Simulation summary

* ZnCuLi4O4 (space group No. 25): r2SCAN density 3.80 g/cm³, energy above competing phases 102 meV/atom, cohesive energy 3.91 eV/atom